Simulation summary

Q: What does DFT (r2SCAN) give for Ti3TaIn2C2 (P3m1)?
A: The volume is 15.1 Å³ per atom.

Q: What does DFT (PBEsol) give for Hf2GaC (R-3m) (-0.75% uniaxial strain along [11-20])?
A: The volume is 15.8 Å³ per atom.

Q: What does DFT (r2SCAN) give for ordered Mn2Ga0.5Al0.5 (Cmmm, no. 65) (-2.4% biaxial strain in the (001) plane)?
A: The volume is 11.0 Å³ per atom.

Task: estimate the PET-MAD-S 1.6 (machine-learned potential) result for SrZn2P2 (P-3m1, no. 164) (at 6 GPa).
Answer: volume 18.9 Å³ per atom